Computed values

transition-state theory on rev-vdW-DF2//r²SCAN+rVV10 gives the reaction O-H* + SiI4 → O-SiI3* + HI (first ligand exchange) on a-SiO2 slab with a surface OH concentration of 4.1 per nm² (1.45 nm² cell) (remark: r2SCAN+rVV10 missed its lab check on barriers; one patch of a glass that a learned potential made) a decadic logarithm of the unimolecular rate constant (s⁻¹) for reaction of the adsorbed complex at 300 °C of 1.8 and a decadic logarithm of the unimolecular rate constant (s⁻¹) for reaction of the adsorbed complex at 400 °C of 3.3.
rev-vdW-DF2 gives the band of the bend of IrH bonded to 9 Ir (the higher in wavenumber of 2 such; one mode per cell) at the reacting site after the step H2O → OH* + H* (H2O dissociates at a bond to H) on pristine Ir(111) (1.0 nm² cell) (remark: such values missed their lab check in r2SCAN+rVV10; the product may have lower forms) an ω_harm of 533 cm^-1.
ωB97M-V//r²SCAN+rVV10 predicts that the reaction Al(NH2)2* + F* → Al vacancy + AlF(NH2)2(g) at a top Al atom (originally bonded to 3 O and 3 F) on α-Al2O3(0001) slab with a fluorinated surface holding 15.3 F per nm² (1.37 nm² cell) (remark: not checked against measurements; a state may be metastable) has an E_des of the etch product of 4.89 eV.
ωB97X-D3(BJ) predicts that the transition state of the gas-phase protolysis PtH(MeCp)(CH3)2 + H2 → PtH2(MeCp)(CH3) + CH4 (singlet path) has an interatomic distance R(Pt-C) of the cleaving bond of 2.24 angstrom, a bond order (Mayer) of the Pt–C bond undergoing cleavage of 0.60, a d(H–H) of the breaking bond of 1.03 angstrom, a breaking H···H Mayer bond order of 0.38, a length of the forming Pt–H bond of 1.69 angstrom and a Mayer bond order of the forming Pt-H bond of 0.49.
HISS gives a Sc substitutional on Hf next to a missing O atom in ordered Hf0.5Zr0.5O2 [Pc] (on the O site with 2 Hf + 2 Zr neighbours at a mean 2.19 Å, net spin 0 μB at charge -1 and 1 μB at charge -2) (remark: the pair isn't bound at some charges; this method missed its lab check) an E(−/2−) - E_VBM of 6.07 eV and an E_CBM - E(−/2−) of 0.42 eV.
r2SCAN meta-GGA predicts that a Sn substitutional on Zn in zinc-blende ZnSe (charge 0) (remark: such values missed their lab check, which had only other elements) has an initial-state Se 3d core-level binding energy shift relative to the pristine crystal, averaged over 3 atoms at 2.8 Å from the defect center (lower value of 2 inequivalent site types at that distance) of -0.25 eV, an initial-state chemical shift of the selenium 3d binding energy, referenced to the perfect lattice, for the atom with the higher value of 2 distinct kinds lying 2.8 Å from the centre of the defect of -0.15 eV, an initial-state chemical shift of the Zn 2p binding energy with respect to the defect-free host, averaged over 3 atoms located 4.0 Å from the center of the defect of 0.02 eV, an initial-state chemical shift of the Zn 2p binding energy with respect to the defect-free host, averaged over 8 atoms located 4.1 Å from the center of the defect of 0.02 eV, an initial-state chemical shift of the Se 3d binding energy with respect to the defect-free host, averaged over 3 atoms located 4.6 Å from the center of the defect of 0.05 eV and an initial-state Se 3d core-level shift ΔEB with respect to the perfect crystal for the atom at 4.7 Å from the defect centre of 0.04 eV.
r2SCAN meta-GGA gives a Mg substitutional on In next to an O substitutional on P in ZB indium phosphide (charge 0, C3v symmetry, local vibrational mode: the 2nd highest of 4, 2-fold degenerate, in a phonon gap) (remark: its lab check passed, but had no case like this) a harmonic wavenumber shift Δν on substituting ¹⁸O for ¹⁶O at the defect's oxygen site of -8.1 cm^-1 and a harmonic isotopic frequency shift on replacing ²⁴Mg with ²⁶Mg at the defect's Mg site of -0.2 cm^-1.
r2SCAN meta-GGA gives a Be substitutional on Ga in 3C-gallium phosphide (charge -1, Td symmetry, local vibrational mode: the 2nd highest of 3, mostly of atoms other than the defect's Be, in a phonon gap) (remark: its lab check passed, but had no case like this) a harmonic vibrational wavenumber of 314 cm^-1 and an ω_harm (64-site cell, 1 k-point) of 321 cm^-1.
HSE06 on r²SCAN geometries gives an O atom (bonded to 2 Ga and 1 Zn; 2.91 Å from the defect) at interstitial H (charge +1; as a hydroxyl; nearest metals Ga at 2.4 Å, Zn at 2.6 Å, In at 3.0 Å, Ga at 3.1 Å and Zn at 3.3 Å) in a-InGaZnO (In:Ga:Zn = 1:3:2) (remark: such values missed their lab check; a learned potential made the glass) a ¹⁷O quadrupole coupling C_Q (eQV_zz/h) of 5.22 MHz.
DD-PBE0 on HSE06 geometries gives a Ge substitutional on Al next to a Si substitutional on Al in 2H-aluminum nitride (charge +1, spin 1/2, about Cs symmetry, nucleus: N with 3 Al at 1.90 to 1.91 Å and 1 Ge at 1.93 Å, 1.93 Å from the atom with the most spin, mean of 2 alike) (remark: this charge is never the stable one) an isotropic ¹⁴N hfcc of 28.4 MHz, an axial part b of the ¹⁴N hyperfine interaction (A∥ = a_iso + 2b) of 2.67 MHz, a ¹⁴N quadrupole coupling constant e²qQ/h of 1.71 MHz and an atomic spin population (Voronoi partitioning) of 0.058 electrons.
HSE06 hybrid DFT predicts that an O atom (bonded to 2 Si at 1.64 Å with an angle of 149°; 1.6 Å from the defect's centre; at the Si/SiO2 interface at the channel's lower face) at a Si dangling bond (backed by two Si and one O) (charge 0; spin moment 1 μB; 0.5 Å into the Si from the Si/SiO2 interface at the channel's lower face) in a stack of ZrO2/SiO2 on Si(001) (remark: one small model of the interface) has a ground-state IAO charge of O of -0.89 e.
DFT (PBEsol) gives the band of the antisymmetric deformation of CH3 bonded to O (2 modes per cell) at the reacting site before the step OMe* → O* + CH3* (earlier: OMe is adsorbed alone) on pristine Ru(0001) (1.0 nm² cell) (remark: such values missed their lab check in r2SCAN+rVV10) an intensity-weighted mean harmonic frequency of 1400 cm^-1.
rev-vdW-DF2 gives the reaction Ni(CH2CHCH2)(Cp)* → Ni(CH2CHCH2)* + (Cp)* on Al/Ni-terminated NiAl(110) precovered with 12.8 Al per nm² (0.94 nm² cell) (remark: this method missed its lab check on clean surfaces' barriers; the barrier may be far too high, as the path may not begin at the reactant's lowest pose; the saddle has no imaginary mode on a rigid slab; DFT didn't follow the whole path) a TS energy vs. gas-phase reactant of -0.88 eV.
r2SCAN meta-GGA predicts that an O atom (bonded to 2 Ga and 1 Zn; 3.68 Å from the defect) at interstitial H (charge -1; as a hydroxyl; nearest metals Zn at 2.4 Å, Ga at 2.6 Å, Zn at 2.6 Å, Ga at 2.6 Å and Zn at 3.0 Å) in amorphous Ga-Zn oxide (Ga:Zn = 1:2) (remark: not checked against measurements; a learned potential made the glass; metals trap two of the electrons, and in HSE06 such forms are almost never as stable as charge +1; without the cell's charged background, about 0.2 eV higher per unit of positive charge; with the core hole its sign may differ) has an initial-state chemical shift of the O 1s binding energy from its mean in the defect-free film of 0.04 eV and an O 1s BE shift (initial state only, same atom, defective minus pristine) of 0.16 eV.
r²SCAN ΔSCF on HSE06 geometries predicts that an O atom (bonded to 1 C at 1.45 Å and 1 Si at 1.64 Å with an angle of 124°; 3.1 Å from the defect's centre; 1.1 Å into the amorphous SiO2 from the interface) at interstitial H (charge 0; spin moment 1 μB; 0.1 Å into the 4H-SiC from the interface) in a stack of SiO2/4H-SiC(1-100) interface (remark: atoms' shifts narrowly missed their lab check; one small model of the interface; the mean of any spin-split line) has an O 1s chemical shift relative to the same atom in the absence of the defect of 0.10 eV.
binary-encounter-Bethe (BEB) theory on Hartree-Fock orbitals with an ωB97M-V threshold predicts that gaseous Zn(OH)2 (name: dihydroxozinc) (remark: this method missed its lab check) has a maximum total ionisation cross section by electron impact of 6.49 Å².
PBEsol on HSE06 geometries gives substitutional As next to substitutional Se in diamond cubic silicon (charge 0, spin 1/2, about C3v symmetry, nucleus: Si with 4 Si at 2.36 Å, 3.68 Å from the atom with the most spin, mean of 6 alike) (remark: probably depends on the cell's size; the isotropic part lacks core polarization) an isotropic part of the ²⁹Si hyperfine tensor of -12.1 MHz and a ²⁹Si anisotropic hyperfine parameter b (with A∥ = a + 2b) of -0.56 MHz.
r²SCAN-D4//ωB97X-D3(BJ) gives the gas-phase reaction TiCl4(C4H8O) → TiCl3(C4H8O) + Cl (thf: tetrahydrofuran) (remark: not checked against measurements) a dissociation energy at 0 K of 3.50 eV.
r2SCAN meta-GGA gives F-43m GaSb containing 2.7×10²⁰ cm⁻³ of Te_Sb defects (1.56% of Sb sites) (periodic array of neutral dopants, at the undoped r2SCAN+rVV10 lattice, no spin-orbit coupling) (remark: not checked against measurements) a doping-induced shift of the lowest level of the split conduction band edge of -0.060 eV, a spectral weight carried by the lowest level arising from the conduction-band-edge splitting of 89 %, a ΔE of the second-lowest split CBM level (doped minus undoped) of 0.114 eV and a spectral weight of the second-lowest level of the split conduction band edge of 9 %.
r²SCAN+rVV10 gives the reaction Ti-O + HCl → Ti-Cl + H-O of one molecule with one Ti-O bond in a-TiO2 (at one 2.03 Å bond picked as typical, with the attacked Ti bonded to 6 O, and the leaving O to 3 Ti at angles of 107° and 118° to the bond, in the product) (remark: a learned potential made the glass; other bonds change too; the molecule splits at another bond first) a q_Bader(attacked Ti) of 2.32 e, a QTAIM charge of the leaving O atom of -1.28 e, a Bader charge on the Cl atom of the molecule of -0.61 e and a net Bader charge on the transferring H of 0.68 e.
PBEsol on HSE06 geometries gives As on N's site next to Li on Ga's site in wurtzite GaN [P63mc] (charge +1, spin 1/2, about C1 symmetry) (remark: a lower, rearranged state exists) a summed spin population Σρ(As) of 0.34 electrons, a summed spin population Σρ(Ga) of 0.16 electrons, a summed spin population Σρ(Li) of 0.01 electrons and a summed spin population Σρ(N) of 0.49 electrons.
RPBE//r²SCAN+rVV10 predicts that the removal of one surface atom as PdO(g) on Pd(111) slab, initially bare, with O surface coverage of 11.4 atoms per square nanometre (0.79 nm² cell) (remark: not checked against measurements; a rebuilt layer, which a real surface needn't reach; an upper bound; its electronic state is in doubt; r2SCAN+rVV10's magnetism here may be an artefact) has a ΔE_rem (minimum over sites found, any ligands supplied by the surface) of 2.54 eV.
HSE06 hybrid DFT predicts that an undercoordinated Si site (one dangling bond, three bonds to Si) occupied by P instead of Si near the interface between a film of HfSiO4 and its Si(001) substrate (0.6 Å into the Si from interface 2, the lower (001) face of Si against HfSiO4) (remark: one site in one model; shallow levels aren't counted) has a charge state of lowest formation energy over the whole Si band gap of 0.00 e.
G0W0@ωB97X-D3(BJ)//ωB97X-D3(BJ) predicts that gaseous ZnMe(NEt2) (name: (diethylamido)(methyl)zinc) (remark: not checked against measurements) has an ionization energy of occupied level 8, counted from the highest, degenerate levels grouped of 14.5 eV, an ionization energy of occupied level 9, counted from the highest, degenerate levels grouped of 15.2 eV, an ionization energy of occupied level 10, counted from the highest, degenerate levels grouped of 15.5 eV, an ionization energy of occupied level 11, counted from the highest, degenerate levels grouped of 15.8 eV, an ionization energy of occupied level 12, counted from the highest, degenerate levels grouped of 16.5 eV and an ionization energy of occupied level 13, counted from the highest, degenerate levels grouped of 16.5 eV.
HSE06 hybrid DFT predicts that an O vacancy near the interface of SiO2 on Si0.75Ge0.25(110) strained to Si (5.1 Å into the amorphous SiO2 from interface 1, at a site bonded to 2 Si) (remark: one site in one model; one charge is only metastable; the carrier is trapped on other atoms nearby; its rebonding leaves an atom further out short of a bond; the defect moves or rebonds away from this site; this method missed its lab check; includes rebonding) has an optical (vertical) defect level for charge +1 → 0, referenced to the valence band edge of Si0.75Ge0.25 of 0.74 eV, a structural relaxation energy after vertical charging, q = +1 to q = 0 of 1.98 eV and a configuration-coordinate difference ΔQ between the +1 and 0 charge states of 13.1 amu^½ Å.
r2SCAN meta-GGA predicts that polar orthorhombic (Pca21) Hf0.5Zr0.5O2 with Sr on 3.12% of the cation sites, compensating vacancies on 1.56% of the O sites and uncompensated vacancies on 3.12% of the O sites (stress-free, one quasi-random Zr16Hf15SrO61 cell, single domain, axis 1 the long one and 3 along the polarization as counted from fluorite) (remark: not checked against measurements) has a 33 component of the piezoelectric stress tensor e of -1.12 C m⁻², a 31 component of the piezoelectric stress tensor e of -1.15 C m⁻², a 32 component of the piezoelectric stress tensor e of -1.30 C m⁻², a 15 component of the piezoelectric stress tensor e of 0.01 C m⁻² and a 24 component of the piezoelectric stress tensor e of 0.75 C m⁻².
r²SCAN+rVV10 predicts that a shorted capacitor of polar (Pca21) Hf0.5Zr0.5O2 (111) between Ru(0001) electrodes (6 cation planes thick, ordered alloy, hcp Ru strained to fit the film, single domain, polarization counted from cubic fluorite, with Ga in place of all the outermost cations and 1/2 O removed for each outermost cation at its top interface, polarized away from the top interface, planes counted from the interface that the polarization points away from) (remark: not checked against measurements) has a polar cation–anion off-centring along the film normal in cation layer 2 of 0.15 angstrom, a polar cation–anion off-centring along the film normal in cation layer 3 of 0.16 angstrom, a polar cation–anion off-centring along the film normal in cation layer 4 of 0.16 angstrom, a polar cation–anion off-centring along the film normal in cation layer 5 of 0.16 angstrom and a polar cation–anion off-centring along the film normal in cation layer 6 of 0.21 angstrom.
r²SCAN+rVV10 predicts that the reaction Hf* + 4 F* + 4 H2(g) → Hf vacancy + HfH4(g) + 4 HF(g) at a top Hf atom (originally bonded to 6 F) on HfF4(-111) (1.78 nm² cell) (remark: this method missed its lab check on which materials etch) has an overall reaction energy, normalised to the number of atoms removed of 12.59 eV.
r²SCAN+rVV10 with HSE06 band edges predicts that a Rh substitutional on Al in tetragonal ordered AlSb0.5As0.5 [P-4m2] (an ordered alloy) (remark: spin-orbit coupling matters here, and is left out; less sure for a partly filled d or f shell) has an E(+/0) - E_VBM of 0.34 eV, a donor ionization energy (+/0) of 0.99 eV, an acceptor ionization energy (0/−) of 1.17 eV and an E_CBM - E(0/−) of 0.17 eV.
ωB97M-V//r²SCAN+rVV10 predicts that the ligand transfer F* + SiCl4 → Cl* + SiFCl3, which hands Cl to a top In atom (originally bonded to 6 F; already with 2 Cl in place of as many F) on InF3(01-12) surface (1.17 nm² cell) (remark: not checked against measurements) has a pre-reaction adsorption energy, negative for a bound state of -0.46 eV.
HSE06 hybrid DFT gives H-decorated O vacancy near the interface of amorphous HfO2 on amorphous Al2O3 (0.9 Å into the amorphous Al2O3 from interface 1) (remark: one site in one model; a lower structure may be missing; the passivant doesn't stay bonded at the defect; includes a wider rearrangement of the stack; its depth differs with its charge; not checked against measurements) a detachment energy of hydrogen as a free atom, with the charge state staying at +2 of 0.96 eV.
HSE06 on r²SCAN+rVV10 geometries gives polar orthorhombic (Pca21) HfO2 with Sc on 6.25% of the cation sites and P on 6.25% of the cation sites (stress-free, one quasi-random Hf28Sc2P2O64 cell, lowest unconstrained path found for polarization reversal in 32 formula units) (remark: not checked against measurements; the path passes a structure below both polar states; its saddle is one of uniform reversal) a ferroelectric switching barrier of 25.1 meV per formula unit.